Computed values

Within r2SCAN on HSE06 geometries, chlorine replacing carbon paired with a fluorine interstitial in 4H-SiC (4H polytype, charge +1, spin 1/2, on the hexagonal site of C, about C1 symmetry, nucleus: Cl with 4 Si at 2.06 to 2.55 Å and 1 F at 2.18 Å, part of the defect, 2.55 Å from the atom with the most spin) is found to have a quadrupole coupling eQVzz/h of ³⁵Cl of -16.9 MHz and a net spin on the atom (in its Voronoi cell) of 0.022 electrons.